Calculated properties

Compound	Space group	Case	Functional	Remark	Result
KCuH₃	Pm3̄m, #221	-	r2SCAN meta-GGA	doubtful	electronic density of states near the Fermi level (within about 0.2 eV) 0.140 states/eV per atom
hafnium(III) nitride (HfN)	Fm3̄m, #225	on the lattice of NbN	LAK	-	electronic density of states near the Fermi level (within about 0.2 eV) 0.272 states/eV per atom; average Fermi velocity 11.85 10⁵ m/s
Ga3Al2N3Bi2	R3m	-	DFT (PBEsol)	doubtful	electronic density of states near the Fermi level (within about 0.2 eV) 0.156 states/eV per atom
fluorite-type AuGa₂	-	-	DFT (PBE)	-	electronic density of states near the Fermi level (within about 0.2 eV) 0.326 states/eV per atom; average Fermi velocity 11.27 10⁵ m/s; shear modulus (VRH average) 16.16 GPa; VRH-averaged elastic modulus E 44.99 GPa; second-order elastic constant C11 83.35 GPa; second-order elastic constant C12 62.61 GPa
GeSi₃C₃Sn	Pm, #6	at 7.5 GPa	r2SCAN meta-GGA	-	electronic density of states near the Fermi level (within about 0.2 eV) 0.085 states/eV per atom
WRuO₄	Cmmm, #65	-2.4% biaxial strain in the (001) plane	DFT (PBE)	-	electronic density of states near the Fermi level (within about 0.2 eV) 0.618 states/eV per atom; strain energy 14.63 meV atom⁻¹; direction-averaged in-plane stress σip (positive for tension) -8.058 GPa
WMoN₂Br₂	P6̄m2, #187	-	r2SCAN meta-GGA	-	electronic density of states near the Fermi level (within about 0.2 eV) 0.734 states/eV per atom
Fe₂Co₃Pd₃	P4mm, #99	-	LAK	-	electronic density of states near the Fermi level (within about 0.2 eV) 0.565 states/eV per atom; DOS spin polarization near EF -51.01 %; largest on-site spin moment 3.355 μB
SrPbNb₂O₆	P4/mmm, #123	-	DFT (PBEsol)	-	electronic density of states near the Fermi level (within about 0.2 eV) 0.310 states/eV per atom
NbTeSe	-	sheet	DFT-LDA	-	electronic density of states near the Fermi level (within about 0.2 eV) 0.983 states/eV per atom
Ba₂NbTiO₆	P4/mmm, #123	+1.8% shear strain between [100] and [001]	DFT (PBEsol)	-	electronic density of states near the Fermi level (within about 0.2 eV) 0.199 states/eV per atom; strain energy 1.385 meV atom⁻¹; τ 1.884 GPa
perovskite europium(II) titanate	Pm3̄m, #221	+2.4% biaxial strain in the (110) plane	PW91	doubtful	electronic density of states near the Fermi level (within about 0.2 eV) 0.675 states/eV per atom; DOS spin polarization near EF 71.72 %
WRu2Al	Fm-3m	-	DFT (PBE)	-	electronic density of states near the Fermi level (within about 0.2 eV) 1.019 states/eV per atom; average Fermi velocity 2.471 10⁵ m/s; ħω_p (directional average) 3.963 eV; (ρλ)_avg over directions 9.239 10⁻¹⁶ Ω m²; shear modulus (VRH average) 46.86 GPa; VRH-averaged elastic modulus E 132.6 GPa
LiAgCu	Imma, #74	-	LAK	-	electronic density of states near the Fermi level (within about 0.2 eV) 0.302 states/eV per atom
RuNiBi2	P-3m1	-0.8% biaxial strain in the (0001) plane	DFT (PBEsol)	-	electronic density of states near the Fermi level (within about 0.2 eV) 0.698 states/eV per atom
PdNiGe₂	Pmc2₁, #26	-4.5% biaxial strain in the (001) plane, other dimensions held	WC	-	electronic density of states near the Fermi level (within about 0.2 eV) 0.279 states/eV per atom
NiAs-type CuSn	-	-	DFT (PBEsol)	-	electronic density of states near the Fermi level (within about 0.2 eV) 0.313 states/eV per atom; average Fermi velocity 11.34 10⁵ m/s
TaMo₃Te₈	-	sheet	DFT (PBEsol)	-	electronic density of states near the Fermi level (within about 0.2 eV) 0.550 states/eV per atom
Na₂AgSn	P6₃/mmc, #194	-	DFT (PBE)	-	electronic density of states near the Fermi level (within about 0.2 eV) 0.559 states/eV per atom
RuCoNiSi₆	Imm2, #44	at 8 GPa	DFT (PBE)	-	electronic density of states near the Fermi level (within about 0.2 eV) 0.319 states/eV per atom
MoIr	P3̄m1, #164	-	WC	-	electronic density of states near the Fermi level (within about 0.2 eV) 0.955 states/eV per atom
HgGaTe₂	P6̄m2, #187	-	PBE+D3	-	electronic density of states near the Fermi level (within about 0.2 eV) 0.203 states/eV per atom
In₃AsSb₂	I4/mmm, #139	-1.5% biaxial strain in the (001) plane	DFT (PBE)	doubtful: the k-mesh, or the interpolation on it, may be too coarse	electronic density of states near the Fermi level (within about 0.2 eV) 0.576 states/eV per atom
Mg₂SmNd	Fm3̄m, #225	on the lattice of Li2SmNd	DFT (PBEsol)	-	electronic density of states near the Fermi level (within about 0.2 eV) 4.013 states/eV per atom; average Fermi velocity 0.768 10⁵ m/s; DOS spin polarization near EF 81.03 %; largest on-site spin moment 5.790 μB